| compound | system | functional | remark | result |
|---|---|---|---|---|
| gas-phase dissociative ionization e⁻ + SiMe3(NHtBu) → SiMe3 + NHtBu⁺ (rearranged) + 2 e⁻ | - | r2SCAN-D4//ωB97X-D3(BJ) | not checked against measurements | thermochemical threshold energy at 0 K 9.05 eV |
| low-density a-InGaZnO₄ (ρ = 4.75 g/cm³) | In atom (neighbours O at 2.10, 2.11, 2.15, 2.17 and 2.29 Å; nearest metal Zn at 3.02 Å; 2.97 Å from the defect) at interstitial H (charge +1; as a hydroxyl; nearest metals Ga at 2.5 Å, In at 2.8 Å, In at 2.9 Å, In at 3.0 Å and In at 3.0 Å) | HSE06 on r2SCAN geometries | such values missed their lab check, which had only other elements; a learned potential made the glass; includes a lasting rearrangement of the glass | quadrupole coupling C_Q of ¹¹⁵In 303 MHz; field-gradient asymmetry η 0.38 |